We ran PBEsol on Ga$_2$Sc$_2$La in I4/mmm and found that its DOS within ~0.2 eV of E$_F$ is 0.868 states/eV per atom, its Hill shear modulus is 37.11 GPa, its VRH Young's modulus is 94.20 GPa, its second-order elastic constant C$_{11}$ is 91.68 GPa, its second-order elastic constant C$_{12}$ is 57.41 GPa and its second-order elastic constant C$_{13}$ is 47.44 GPa.